First-principles data

r²SCAN+rVV10 predicts that C2F6MgO6S2 (R-3, #148) has a shear modulus of 14 GPa and a Young's modulus of 33 GPa.

r²SCAN gives AlNbO4 (I41md, #109) a shear modulus of 118 GPa and a Young's modulus of 302 GPa.